1. clean (100)-oriented MgO surface, surface Mg atom (bonded to 5 O, and to C of the adsorbate; level with the adsorbate-free surface's top heavy atom) beside intact adsorbed AlMe3, adsorbate coverage of 0.71 per nm²: r2SCAN+rVV10 smallest bond length d(Mg–O) 2.03 Å, distance from Mg to its farthest bonded O neighbor 2.21 Å, Mg(surface)-C(adsorbate) bond distance 2.53 Å